First-principles data

Hf2NbFe (P4/mmm); r2SCAN; incompressibility 139 GPa
Sr₃Ir₄Zn₄ intermetallic (I4̄3m); r2SCAN; ε2 at 0.5 eV excluding the intraband (Drude) term 28; ε2 at 0.75 eV excluding the intraband (Drude) term 32; ε2 at 1 eV excluding the intraband (Drude) term 50; ε2 at 1.25 eV excluding the intraband (Drude) term 54; ε2 at 1.5 eV excluding the intraband (Drude) term 41; ε2 at 2 eV excluding the intraband (Drude) term 19